Formula, System, Method, Remark, Quadrupole coupling C_Q of ¹⁷O [MHz]
amorphous InGaZnO4, "O atom (bonded to 2 Ga and 1 Zn at 1.83 to 2.15 Å), quenched, defect-free, sample ID 2", HSE06 on r2SCAN geometries, "such values missed their lab check; a learned potential made the glass; the sign means little, as η is near 1", 4.31